Calculated properties

| crystal | space group | system | functional | remark | electron effective mass [m₀] |
|---|---|---|---|---|---|
| C6H8N2O3 | C2/c, no. 15 | at 1.5 gigapascals | LDA | doubtful | 3.89 |
| CsKLaBiTe4 | P2/m | - | r2SCAN | doubtful | 0.26 |
| orthorhombic CZSiS | - | uniaxial strain ε = +4.5% along [010] | r2SCAN | - | 0.24 |
| Sn2H2Cl4 | P21/c | - | r2SCAN+rVV10 | doubtful | 1.55 |
| MgB4 | Pnma | +1.2% biaxial strain in the (100) plane | PBEsol | - | 0.44 |
| C6H4BrNO2 | P-1, no. 2 | at 1.5 gigapascals | r2SCAN+D3(BJ)-ATM | doubtful | 1.24 |
| bismuth disulfide (BiS2) | C2/m, no. 12 | uniaxial strain ε = -1.6% along [001] | rev-vdW-DF2 | - | 0.35 |
| BaSrHfS4 | Cmmm, no. 65 | +1% isotropic strain within the (001) plane | vdW-DF3-opt2 | doubtful | 0.25 |
| ordered Ca2Sn0.5Ge0.5Se3 | C2/m, no. 12 | - | SCAN+rVV10 | doubtful | 0.15 |
| C18H4F4N4S4 | P-1, no. 2 | at 2 gigapascals | r2SCAN+SOC | doubtful | 0.88 |
| ordered Zr0.5Ti0.5PdSi | R3m, no. 160 | - | OFR2 | - | 0.98 |
| CsB3S5 | P1, no. 1 | uniaxial strain ε = +3% along [100] | PBEsol | - | 1.10 |
| ordered Ba0.5Sr0.5TiSn2O6 | I4mm, no. 107 | (001)-plane biaxial strain: +2%, cell clamped out of plane | PBEsol | doubtful | 0.78 |
| Mg3Si2GeP6 | C2 | - | LAK | doubtful | 0.26 |
| CsKInBi | R3m, no. 160 | - | r2SCAN | - | 0.44 |
| K2SrO2 | P-3m1, no. 164 | - | WC | doubtful: the gap is so narrow that the bands may be inverted | 0.23 |
| Ga6AlPSb6 | Imm2, no. 44 | - | PBEsol | doubtful: the gap is so narrow that the bands may be inverted | 0.03 |
| Ag2HgSnSTe3 | Cc, no. 9 | - | HISS | - | 0.09 |
| Na2H4InO4I | P4/nmm, no. 129 | - | GAM | - | 0.39 |
| C14H24Sn2 | C2/m, no. 12 | - | rVV10 | doubtful: two programs disagree under rVV10 | 2.21 |
| La3TiO4Cl5 | Pnma | -2% biaxial strain in the (100) plane | PBEsol | - | 2.12 |
| InAl5P2As4 | P3m1, no. 156 | at 1.5 gigapascals | HSE06 | - | 0.33 |
| YCr2AlO6 | R3, no. 146 | - | r2SCAN | doubtful | 1.83 |
| bismuth orthoniobate (BiNbO4) | Cmc21, no. 36 | uniaxial strain ε = -1% along [100] | r2SCAN | - | 0.93 |